{"compound": "interstitial O atom close to the interface between SiO2 and 4H-SiC(1-100)", "system": "0.0 Å into the 4H-SiC from interface 2, bonded to 2 Si at charge +1, bonded to 2 Si at charge -2", "method": "HISS", "remark": "one site in one model; its rebonding leaves an atom further out short of a bond; the defect moves or rebonds away from this site; its depth differs with its charge; the same calculation in HSE06 missed its lab check", "disproportionation energy U_eff for 2 D^q → D^(q+1) + D^(q−1), q = 0 [eV]": 3.97, "disproportionation energy U_eff for 2 D^q → D^(q+1) + D^(q−1), q = -1 [eV]": -1.64}